First-principles data

formula, theory, remark, result
gas-phase dissociation InMe(OtBu) → In(OtBu) + CH3, B2GP-PLYP-D3(BJ)//ωB97X-D3(BJ), not checked against measurements, bond dissociation energy at 0 K 0.55 eV
dissociative electron attachment to gas-phase CoCl3 yielding CoCl2⁻ + Cl, PBE0-D3(BJ)//ωB97X-D3(BJ), not checked against measurements, thermochemical threshold energy at 0 K -0.48 eV